DFT results

DFT-HSE06 predicts that the (110) NbRu5Si4 surface (space group P4/mmm) (6.2 Å thick layer) (remark: doubtful) has a density of states within about 0.2 eV of the Fermi energy of 0.334 states/eV per atom.

r2SCAN+D3(BJ) predicts that LuBiO2 (space group R-3m) has a density of states within about 0.2 eV of the Fermi energy of 0.113 states/eV per atom.

DFT-r2SCAN gives the (11-20) surface of LaYGeSe (space group R3m) (6.3 Å film) a density of states within about 0.2 eV of the Fermi energy of 0.769 states/eV per atom.

DFT-HSE06 gives the (001) Nb2WMo8 surface (space group C2/m) (20.4 Å thick layer) a density of states within about 0.2 eV of the Fermi energy of 0.516 states/eV per atom.

DFT-r2SCAN predicts that the (110) Heusler ScNi2Al surface (4.2 Å thick layer) (remark: doubtful) has a density of states within about 0.2 eV of the Fermi energy of 0.615 states/eV per atom.

vdW-DF2 gives ZrPd7As2 (space group I4/mmm) a density of states within about 0.2 eV of the Fermi energy of 0.452 states/eV per atom.

WC gives the (10-10) NbW2 surface (space group P-3m1) (15.6 Å thick layer) a density of states within about 0.2 eV of the Fermi energy of 0.693 states/eV per atom.

HSE03 gives the (110) Ti2WRh surface (space group P4/mmm) (4.4 Å thick layer) a density of states within about 0.2 eV of the Fermi energy of 0.999 states/eV per atom.

MS1 gives the (100) VIr8Ni2 surface (space group C2/m) (19.5 Å thick layer) a density of states within about 0.2 eV of the Fermi energy of 0.997 states/eV per atom.

DFT-PBEsol gives a (001) film of CrRh2 (about 11 Å thick, with V for the outermost Cr) a density of states within about 0.2 eV of the Fermi energy of 0.883 states/eV per atom.

DFT-r2SCAN gives Ir3InAl2 (space group P4/mmm) a density of states within about 0.2 eV of the Fermi energy of 0.275 states/eV per atom.

DFT-PBEsol gives the (110) Ta3NbC surface (space group C2/m) (9.4 Å thick layer) a density of states within about 0.2 eV of the Fermi energy of 0.861 states/eV per atom.

SOGGA predicts that the (110) FeNi5 surface (space group P4/mmm) (10.4 Å thick layer) has a density of states within about 0.2 eV of the Fermi energy of 1.312 states/eV per atom, a DOS spin polarization near E_F of -76.52 % and a largest on-site spin moment of 2.993 μB.

r2SCAN+rVV10 predicts that the (010) HfTaNiSi2 surface (space group C2/m) (3.8 Å thick layer) has a density of states within about 0.2 eV of the Fermi energy of 0.444 states/eV per atom.

AM05 predicts that the (10-10) MgLaAu2Zn2 surface (space group P-3m1) (11.6 Å thick layer) has a density of states within about 0.2 eV of the Fermi energy of 0.644 states/eV per atom.

DFT-r2SCAN predicts that the (110) MnRuIrGe surface (space group F-43m) (4.2 Å thick layer) (remark: doubtful) has a density of states within about 0.2 eV of the Fermi energy of 0.847 states/eV per atom, a DOS spin polarization near E_F of 46.59 % and a largest on-site spin moment of 4.098 μB.

HSE12s gives the (100) surface of Cu5Zn2Al (space group I4/mmm) (3.7 Å film) (remark: doubtful) a density of states within about 0.2 eV of the Fermi energy of 0.227 states/eV per atom.

DFT-r2SCAN predicts that the (001) PtAu4Ag4 surface (space group I4/mmm) (6.2 Å thick layer) (remark: doubtful: the k-mesh, or the interpolation on it, may be too coarse) has a density of states within about 0.2 eV of the Fermi energy of 0.314 states/eV per atom.

HISS gives a thin (100)-oriented layer of SrIr2Si2 (with a thickness of about 8 Å, orientation given in the ordered crystal's own axes) a density of states within about 0.2 eV of the Fermi energy of 0.420 states/eV per atom.

DFT-r2SCAN gives the (100) Zr2IrPtSi2 surface (space group Pmn2_1) (7.8 Å thick layer) a density of states within about 0.2 eV of the Fermi energy of 0.641 states/eV per atom.

optB88-vdW predicts that the (101) HfTa4Si3 surface (space group I4/mcm) (9.0 Å thick layer) has a density of states within about 0.2 eV of the Fermi energy of 0.618 states/eV per atom.

r2SCAN+SOC gives the (010) surface of HfSb2 (space group Pnnm) (18.7 Å film) a density of states within about 0.2 eV of the Fermi energy of 0.470 states/eV per atom.

mBEEF gives the (100) surface of TiTa2NbC4 (space group I-4m2) (11.0 Å film) a density of states within about 0.2 eV of the Fermi energy of 0.407 states/eV per atom.

vdW-DF3-opt2 gives La4N2O (space group R-3m) a density of states within about 0.2 eV of the Fermi energy of 0.637 states/eV per atom.

DFT-r2SCAN gives the (010) ordered Zr0.5Ti0.5Si2 surface (space group P-1) (5.0 Å thick layer) a density of states within about 0.2 eV of the Fermi energy of 0.404 states/eV per atom.

DFT-r2SCAN predicts that the (100) LaTi2Ga4 surface (space group I4/mmm) (10.3 Å thick layer) has a density of states within about 0.2 eV of the Fermi energy of 1.004 states/eV per atom.

mBEEF gives the (110) MgPtIn surface (space group F-43m) (13.4 Å thick layer) a density of states within about 0.2 eV of the Fermi energy of 0.505 states/eV per atom.

DFT-HSE06 gives the (100) surface of Nb5In2 (space group C2/m) (9.9 Å film) a density of states within about 0.2 eV of the Fermi energy of 0.630 states/eV per atom.

DFT-HSE06 predicts that the (001) CaMg4Ag2 surface (space group P4_2/mnm) (4.5 Å thick layer) (remark: doubtful) has a density of states within about 0.2 eV of the Fermi energy of 0.334 states/eV per atom.

DFT-r2SCAN gives the (100) BaIr2In5 surface (space group Immm) (8.7 Å thick layer) a density of states within about 0.2 eV of the Fermi energy of 0.609 states/eV per atom.

v2-sregTM predicts that the (101) Zr4CoPt surface (space group P4/mcc) (8.3 Å thick layer) has a density of states within about 0.2 eV of the Fermi energy of 1.116 states/eV per atom.

optPBE-vdW predicts that InNiBi (space group F-43m) has a density of states within about 0.2 eV of the Fermi energy of 0.435 states/eV per atom and a ⟨v_F⟩ of 7.620 10⁵ m/s.